SiSn [I-4m2, #119] was studied in GFN1-xTB (tight binding), where its volume equals 18.9 Å³/atom.